DFT results

* Cu<sub>2</sub>InAlO<sub>4</sub> (Imm2): DFT-PBE theoretical E<sub>gap</sub> 0.9 eV
* SnMgO<sub>2</sub> (P4mm): DFT (LDA) (remark: doubtful: it includes the strain energy of another functional's geometry) ΔH<sub>f</sub> -2.0 eV/atom